First-principles data

We ran r2SCAN meta-GGA on Fe6CoSi (P4/mmm) (remark: 39% if the elements aren't told apart) and found that its share of the equilibrium shape on its main form of face is 22 %.
We ran r2SCAN meta-GGA on Hf₅YN₆ (C2/m) (remark: 100% if the elements aren't told apart) and found that its share of the equilibrium shape on its main form of face is 66 %.